Simulation summary

Within r2SCAN+rVV10, OH adsorbed on hydroxylated monoclinic ZrO2(001), with 7.5 bridging OH per nm² (coverage 0.93 per nm², intact) is found to have a shortest O-Zr bond length between adsorbate and surface of 2.17 Å, a d$_{min}$(H···O) for O-H···O hydrogen bonds donated by the surface of 1.97 Å and a largest O-H bond length change upon adsorption of -0.008 Å.